DFT results

Within revPBE, MoSi2-type Au2Al (under uniaxial strain of -1% in the [001] direction) is found to have a N(E) within ~0.2 eV of EF of 0.242 states/eV per atom and an average vF of 11.51 10⁵ m/s. Within PBEsol, KLaNb2O6 (P4/mmm, no. 123) (sheared by +5.4% between the [001] and [100] axes) is found to have a N(E) within ~0.2 eV of EF of 0.287 states/eV per atom.